Computed values

1. ordered Ba0.25Sr0.25Ca0.5AuZn (space group C2/m): PBEsol average nearest-neighbor distance around Ba (CN = 14) 3.531 angstrom, average nearest-neighbor distance around Sr (CN = 14) 3.508 angstrom
2. Ba2SrPd6Sn3 (space group C2/m): PBEsol average nearest-neighbor distance around Ba (CN = 14) 3.552 angstrom, average nearest-neighbor distance around Sr (CN = 14) 3.541 angstrom